{"formula": "interstitial H near the Al₂O₃–InP(001) interface (In-terminated InP)", "case": "0.7 Å into the amorphous Al2O3 from interface 2, the lower cation-terminated (001) face of InP against Al2O3, bonded to 1 O at charge +1, bonded to 1 In at charge -1", "xc": "HISS", "remark": "one site in one model; a metastable level in HSE06; the H stays a proton, with its electrons on the stack's own atoms; the same calculation in HSE06 missed its lab check", "transition level above valence band of InP (0/-1) [eV]": 1.21}
{"formula": "indium dangling bond with two P neighbours and one O neighbour plus an added F atom, near a HfO₂/InP(001) (In-terminated) interface", "case": "InP side of interface 2 with HfO₂ (lower InP(001) face, cation-terminated), distance 1.0 Å", "xc": "HSE", "remark": "one site in one model; a lower structure may be missing; the passivant doesn't stay bonded at the defect; the defect moves or rebonds away from this site; its depth differs with its charge; this method missed its lab check", "transition level above valence band of InP (+2/0) [eV]": 0.81}